Calculations on the (10-10) facet of NbWMn4 [P-3m1] (thickness t = 8.1 Å) with PBEsol yield a surface energy σ of 3.41 J/m2.
With r2SCAN, we obtain for the (100) facet of TiNi2Cu [Pmmn] (thickness t = 4.2 Å) a vacuum work function of 4.55 eV.
Calculations on ordered Mg0.6Hg0.4Se [I-4m2] with BLYP+D3(BJ) yield a hole effective mass mh* harmonically averaged over directions of 0.360 m_e.
With PBEsol, we obtain for the (11-20) facet of ordered HfAs0.5P0.5 [R3m] (thickness t = 9.1 Å) a surface energy σ of 1.98 J/m2.
Calculations on the (11-20) facet of La2AsTe [R-3m] (thickness t = 11.0 Å) with r2SCAN yield a N(E) within ~0.2 eV of EF of 0.459 states/eV per atom.
Calculations on the H_i× defect in GaGeSb [R-3m] (24-site supercell) with PBEsol yield a N(E) within ~0.4 eV of EF of 0.187 states/eV per atom.
Calculations on the V_Sn× defect (next to 2 Si and 2 Sn) in ordered Sn0.5Ge0.125Si0.375 [Amm2] (32-site supercell) with r2SCAN yield a mean radial shift ⟨Δr⟩ of the defect's first neighbours (negative if inward) of -0.168 angstrom and a maximum change in position of a host atom of 0.496 angstrom.
Calculations on C40 TiSi2 [P6_222] with LDA yield a N(E) within ~0.4 eV of EF of 0.430 states/eV per atom.
Calculations on the Si_Bi defect in Sc6MnBi2 [P-62m] (dopant: Si, 25%) with LDA yield a N(E) within ~0.4 eV of EF of 0.947 states/eV per atom, a near-EF spin polarization of -2.09 %, a net spin magnetic moment per cell of 0.259 μ_B and a maximum spin magnetic moment on a single atom of 0.548 μ_B.
Calculations on the (110) facet of Tl5BiTe4 [C2/m] (thickness t = 8.8 Å) with PBEsol yield a valence band maximum below the vacuum level of 4.53 eV.
With r²SCAN+D3(BJ), we obtain for Al8SiCN4S2 [Amm2] a N(E) within ~0.4 eV of EF of 0.102 states/eV per atom.
With SevenNet-0+D3(BJ) (machine-learned potential), we obtain for Ba3SiS2O3 [R3m] a max. Γ phonon freq. (computed cell) of 855.1 cm-1.